1. chlorine substituting for oxygen in amorphous InGaZnO₄ with a low density of 5.24 g/cm³, at an O site originally bonded to Ga at 1.82 Å, Ga at 1.89 Å, Zn at 2.03 Å: HSE06 (relaxed in HSE06) (remark: a learned potential made the glass; not checked against measurements; one site in one model) Fermi level, counted upwards from the conduction band minimum, at which the ion takes two electrons and parts into a neutral O vacancy and a distant ion (charge +1) 0.59 eV
2. single F-for-O substitution in an amorphous oxide with cation composition In:Ga:Zn = 1:4:1, at an O site originally bonded to Ga at 1.83 Å, Ga at 1.87 Å, In at 2.25 Å: DD-PBE0 (remark: a learned potential made the glass; not checked against measurements; one site in one model) Fermi level, counted upwards from the conduction band minimum, at which the ion takes two electrons and parts into a neutral O vacancy and a distant ion (charge +1) -0.33 eV
3. single F-for-O substitution in an amorphous oxide with cation composition In:Ga:Zn = 1:3:6, at an O site originally bonded to Zn at 1.97 Å, Zn at 1.97 Å, Zn at 1.98 Å, Zn at 2.07 Å: DD-PBE0 (remark: a learned potential made the glass; not checked against measurements; one site in one model) Fermi level, counted upwards from the conduction band minimum, at which the ion takes two electrons and parts into a neutral O vacancy and a distant ion (charge +1) 0.10 eV
4. F_O defect in a-In-Ga-O (In/Ga = 1/2), at an O site originally bonded to Ga at 1.84 Å, Ga at 1.88 Å, In at 2.17 Å: r2SCAN meta-GGA (remark: a learned potential made the glass; not checked against measurements; one site in one model) Fermi level, counted upwards from the conduction band minimum, at which the ion takes two electrons and parts into a neutral O vacancy and a distant ion (charge +1) 0.63 eV